Formula; System; Method; Remark; Initial-state contribution to the Zn 1s binding energy shift from the average over Zn atoms in the defect-free film [eV]; Defect-induced initial-state shift in the Zn 1s binding energy of the same atom [eV]
a-InGaZnO4; "Zn atom (bonded to 5 O; 3.85 Å from the defect) at interstitial H (charge -1; as H on metal; nearest metals Zn at 1.8 Å, In at 2.0 Å, Ga at 2.8 Å, Ga at 3.1 Å and In at 3.2 Å)"; DFT-r2SCAN; "not checked against measurements; a learned potential made the glass; usually not the lowest form at this charge; without the cell's charged background, about 0.2 eV higher per unit of positive charge; with the core hole its sign may differ"; 0.01; 0.17
amorphous indium zinc oxide with an atomic In:Zn ratio of 1:3; "Zn atom (neighbours O at 1.93, 1.95 and 1.97 Å; H at 1.61 Å; nearest metal Zn at 2.60 Å; 1.61 Å from the defect) at interstitial H (charge -1; as H on metal; nearest metals Zn at 1.6 Å, Zn at 1.9 Å, In at 2.7 Å, Zn at 2.9 Å and Zn at 2.9 Å)"; DFT-r2SCAN; "not checked against measurements; a learned potential made the glass; usually not the lowest form at this charge; includes a lasting rearrangement of the glass; without the cell's charged background, about 0.2 eV higher per unit of positive charge; with the core hole its sign may differ"; 0.65; 0.63
amorphous In-Zn oxide (In:Zn = 1:5); "Zn atom (bonded to 4 O; 2.57 Å from the defect) at interstitial H (charge +1; as a hydroxyl; nearest metals Zn at 2.5 Å, Zn at 2.5 Å, Zn at 2.5 Å, Zn at 2.6 Å and Zn at 2.7 Å)"; DFT-r2SCAN; "not checked against measurements; a learned potential made the glass; without the cell's charged background, about 0.2 eV higher per unit of positive charge; with the core hole its sign may differ"; 0.01; 0.43
amorphous indium zinc oxide with an atomic In:Zn ratio of 1:1; "Zn atom (bonded to 4 O; 3.58 Å from the defect) at interstitial H (charge -1; as a hydroxyl; nearest metals Zn at 2.5 Å, In at 2.6 Å, In at 2.7 Å, Zn at 2.8 Å and In at 2.8 Å)"; DFT-r2SCAN; "not checked against measurements; a learned potential made the glass; it may ionize in a larger cell; metals trap two of the electrons, and in HSE06 such forms are almost never as stable as charge +1; includes a lasting rearrangement of the glass; without the cell's charged background, about 0.2 eV higher per unit of positive charge; with the core hole its sign may differ"; -0.05; 0.09
amorphous In-Ga-Zn oxide (In:Ga:Zn = 1:2:1); "Zn atom (bonded to 4 O; 3.41 Å from the defect) at interstitial H (charge -1; as H on metal; nearest metals Zn at 1.5 Å, Ga at 2.1 Å, In at 3.3 Å, Zn at 3.4 Å and Ga at 3.5 Å)"; DFT-r2SCAN; "not checked against measurements; a learned potential made the glass; usually not the lowest form at this charge; includes a lasting rearrangement of the glass; without the cell's charged background, about 0.2 eV higher per unit of positive charge; with the core hole its sign may differ"; 0.36; 0.25
a-InGaZnO (In:Ga:Zn = 5:1:6); "Zn atom (bonded to 4 O; 2.63 Å from the defect) at interstitial H (charge +1; as a hydroxyl; nearest metals Zn at 2.5 Å, Zn at 2.6 Å, In at 2.7 Å, In at 3.0 Å and Zn at 3.3 Å)"; DFT-r2SCAN; "not checked against measurements; a learned potential made the glass; without the cell's charged background, about 0.2 eV higher per unit of positive charge; with the core hole its sign may differ"; 0.48; 0.15
a-InGaZnO (In:Ga:Zn = 3:1:2); "Zn atom (bonded to 4 O; 3.58 Å from the defect) at an O vacancy (charge 0; the missing O was bonded to 1 In, 1 Ga and 2 Zn; nearest metals Ga at 1.7 Å, In at 1.9 Å, Zn at 2.4 Å, Zn at 2.9 Å and Zn at 2.9 Å)"; DFT-r2SCAN; "not checked against measurements; a learned potential made the glass; includes a lasting rearrangement of the glass; with the core hole its sign may differ"; 0.43; 0.41
a-InGaZnO (In:Ga:Zn = 2:1:2); "Zn atom (bonded to 4 O; 2.63 Å from the defect) at interstitial H (charge -1; as a hydroxyl; nearest metals Zn at 2.4 Å, Zn at 2.4 Å, Zn at 2.6 Å, In at 2.9 Å and In at 3.0 Å)"; DFT-r2SCAN; "not checked against measurements; a learned potential made the glass; it may ionize in a larger cell; metals trap two of the electrons, and in HSE06 such forms are almost never as stable as charge +1; includes a lasting rearrangement of the glass; without the cell's charged background, about 0.2 eV higher per unit of positive charge; with the core hole its sign may differ"; -0.17; -0.03
a-InGaZnO (In:Ga:Zn = 3:1:1); "Zn atom (neighbours O at 1.92, 1.98 and 2.00 Å; H at 1.68 Å; nearest metal In at 2.79 Å; 1.68 Å from the defect) at interstitial H (charge -1; as H on metal; nearest metals Zn at 1.7 Å, In at 1.9 Å, Zn at 2.5 Å, Ga at 3.0 Å and In at 3.1 Å)"; DFT-r2SCAN; "not checked against measurements; a learned potential made the glass; usually not the lowest form at this charge; without the cell's charged background, about 0.2 eV higher per unit of positive charge; with the core hole its sign may differ"; 0.50; -0.07
a-InGaZnO (In:Ga:Zn = 2:1:1); "Zn atom (bonded to 4 O; 3.27 Å from the defect) at an O vacancy holding one H (charge -1; as H on metal; the missing O was bonded to 1 In and 2 Ga; nearest metals Ga at 1.8 Å, In at 2.1 Å, Ga at 2.7 Å, In at 3.2 Å and Zn at 3.3 Å)"; DFT-r2SCAN; "not checked against measurements; a learned potential made the glass; it may ionize in a larger cell; metals trap two of the electrons, and in HSE06 such forms are almost never as stable as charge +1; includes a lasting rearrangement of the glass; without the cell's charged background, about 0.2 eV higher per unit of positive charge; with the core hole its sign may differ"; 0.38; 0.19
amorphous In-Ga-Zn oxide (In:Ga:Zn = 1:1:2); "Zn atom (bonded to 4 O; 2.90 Å from the defect) at an O vacancy holding one H (charge +1; as H on metal; the missing O was bonded to 1 In and 2 Zn; nearest metals Zn at 1.8 Å, In at 2.0 Å, Zn at 2.8 Å, Zn at 2.9 Å and Zn at 3.0 Å)"; DFT-r2SCAN; "not checked against measurements; a learned potential made the glass; without the cell's charged background, about 0.2 eV higher per unit of positive charge; with the core hole its sign may differ"; 0.39; 0.30
amorphous In-Ga-Zn oxide (In:Ga:Zn = 2:2:1); "Zn atom (bonded to 5 O; 3.96 Å from the defect) at interstitial H (charge -1; as H on metal; nearest metals Ga at 1.8 Å, In at 2.0 Å, In at 2.7 Å, In at 3.0 Å and Ga at 3.0 Å)"; DFT-r2SCAN; "not checked against measurements; a learned potential made the glass; usually not the lowest form at this charge; without the cell's charged background, about 0.2 eV higher per unit of positive charge; with the core hole its sign may differ"; -0.14; -0.07
amorphous gallium zinc oxide with an atomic Ga:Zn ratio of 1:2; "Zn atom (bonded to 4 O; 2.57 Å from the defect) at interstitial H (charge -1; as H on metal; nearest metals Zn at 1.6 Å, Zn at 1.6 Å, Zn at 2.6 Å, Zn at 2.8 Å and Zn at 3.5 Å)"; DFT-r2SCAN; "not checked against measurements; a learned potential made the glass; usually not the lowest form at this charge; includes a lasting rearrangement of the glass; without the cell's charged background, about 0.2 eV higher per unit of positive charge; with the core hole its sign may differ"; 0.18; -0.15
a-InGaZnO (In:Ga:Zn = 1:3:6); "Zn atom (bonded to 3 O; to 4 O without the defect; 1.43 Å from the defect) at an O vacancy (charge 0; the missing O was bonded to 1 Ga and 3 Zn; nearest metals Zn at 1.4 Å, Zn at 1.6 Å, Zn at 2.0 Å, Ga at 2.5 Å and Zn at 2.9 Å)"; DFT-r2SCAN; "not checked against measurements; a learned potential made the glass; with the core hole its sign may differ"; 0.55; 0.77
amorphous Ga-Zn oxide (Ga:Zn = 1:5); "Zn atom (neighbours O at 1.89, 1.95 and 1.99 Å; H at 1.66 Å; nearest metal Zn at 3.10 Å; 1.66 Å from the defect) at an O vacancy holding two H (charge 0; as two H on metals; the missing O was bonded to 4 Zn; nearest metals Zn at 1.7 Å, Zn at 1.8 Å, Zn at 2.8 Å, Zn at 2.9 Å and Zn at 3.7 Å)"; DFT-r2SCAN; "not checked against measurements; a learned potential made the glass; with the core hole its sign may differ"; 0.22; 0.05
amorphous indium zinc oxide with an atomic In:Zn ratio of 1:2; "Zn atom (bonded to 4 O; 3.32 Å from the defect) at an O vacancy (charge 0; the missing O was bonded to 1 In and 3 Zn; nearest metals In at 1.9 Å, Zn at 2.0 Å, Zn at 2.5 Å, Zn at 2.6 Å and Zn at 3.3 Å)"; DFT-r2SCAN; "not checked against measurements; a learned potential made the glass; the structure isn't a minimum in HSE06; includes a lasting rearrangement of the glass; with the core hole its sign may differ"; -0.12; 0.06